orthorhombic Fe3Mn5 (Cmmm, orthorhombic) by MACE-MPA-0 (machine-learned potential) → bulk elastic modulus 156 GPa
monoclinic Al5Co2Ti (P2/m, monoclinic) by MACE-MPA-0 (machine-learned potential) → bulk elastic modulus 131 GPa
Sc3BiN (Pm-3m), on the lattice of Sc3InN by PET-OMat-S (machine-learned potential) → bulk elastic modulus 101 GPa
tetragonal Rb2GeBr2I2 (I4/mmm, tetragonal) by vdW-DF3-opt2 → bulk elastic modulus 18 GPa